DFT results

NbW2Mo4 in Fmmm, no. 69, (1 0 0) face, slab thickness = 7.9 Å by r2SCAN => E_vac − EF 4.09 eV
In3PAs2 in P3m1, no. 156, neutral V_In (site 3 of 6), cell size N_atoms = 48 by r2SCAN => mean radial shift ⟨Δr⟩ of the defect's first neighbours (negative if inward) -0.258 Å, largest displacement of a host atom 0.310 Å
LaPd2SbP in P4/nmm, no. 129, (1 0 0) face, slab thickness = 8.9 Å by r2SCAN => E_vac − EF 4.15 eV
ScTaRuIr in F-43m, no. 216, Mo_Ta, 1 of 8 replaced by rMS-RPBEl => electronic density of states near the Fermi level (within about 0.4 eV) 0.822 states/eV per atom